Computed values

Within DFT-HSE06, Si on Hf's site with added H near the interface of amorphous HfO2 on amorphous InGaZnO4 (2.6 Å into the amorphous HfO2 from interface 1) (remark: one site in one model; includes a wider rearrangement of the stack; not checked against measurements) is found to have a binding energy (positive if bound) relative to interstitial H 5.6 Å into the amorphous HfO2, Fermi level at the VBM of amorphous InGaZnO4 of -0.12 eV and a binding energy versus interstitial H 5.6 Å into amorphous HfO2, positive if bound, E_F at the center of the a-InGaZnO4 band gap of -0.12 eV.
H-decorated O vacancy near the interface of amorphous HfO2 on amorphous In3GaZn2O8 (z = 0.1 Å into amorphous HfO2, with z = 0 at interface 1) was studied in DFT-HSE06 (remark: one site in one model; the defect moves or rebonds away from this site; a lower structure may be missing; the passivant doesn't stay bonded at the defect; binding against interstitial H probably comes from the glass's unlike sites, not an attraction; includes a wider rearrangement of the stack; not checked against measurements), where its binding energy versus interstitial H 5.6 Å into amorphous HfO2, positive if bound, E_F at the center of the a-In3GaZn2O8 band gap equals 0.53 eV.